* Zr2Ru3Sb2 (R3m), (10-11) surface, ending in half a plane of Sb over Ru, Zr, Ru, Sb and Ru: r2SCAN meta-GGA E_vac − EF 3.96 eV
* rhombohedral intermetallic Zr3Pt4 (R-3), (10-11) facet, Pt-terminated, with Zr2Pt beneath: r2SCAN meta-GGA E_vac − EF 4.35 eV
* orthorhombic W2C (tungsten carbide) (Pbcn), (111) facet, W-terminated, with W, W and 2 C beneath: r2SCAN meta-GGA E_vac − EF 4.17 eV [experiment: W2C (phase not stated): work function 4.58 eV (thermionic emission)]
* rhombohedral intermetallic Sc4Ir3Zn (R-3m), (0001) facet, Zn-terminated, with Sc beneath: r2SCAN meta-GGA E_vac − EF 3.78 eV
* rhombohedral Mn2TiV3(PO4)6 (R3), (10-11) facet, V-terminated, with O and O beneath: r2SCAN meta-GGA E_vac − EF 5.86 eV
* Cu2TiAl (Fm-3m), (110) surface, ending in Cu2TiAl over Cu2TiAl: r2SCAN meta-GGA E_vac − EF 4.63 eV
* Co3GaGe2 (P6/mmm), (0001) surface, ending in half a plane of Ge over Co3Ga: r2SCAN meta-GGA E_vac − EF 4.88 eV
* Ni2O(PO4) (I41/amd), (101) surface, ending in O over 3 Ni: r2SCAN meta-GGA E_vac − EF 5.18 eV
* Co4SnSb12 (Im-3), (110) surface, ending in Sb over 2 Sb: r2SCAN meta-GGA E_vac − EF 4.65 eV
* tetragonal LaPd2SbP (P4/nmm), (001) facet, terminated by half a layer of Sb, with 2 Pd beneath: r2SCAN meta-GGA E_vac − EF 4.42 eV
* orthorhombic Ag2InSnS4 (silver indium tin sulfide) (Pmn2_1), (010) facet, terminated by 2 S, with 2 Ag beneath: r2SCAN+rVV10 E_vac − EF 4.82 eV
* monoclinic BaPt2Sb2 (barium platinum antimonide) (C2/m), (11-1) facet, terminated by half a layer of Ba, with Pt beneath: r2SCAN meta-GGA E_vac − EF 2.72 eV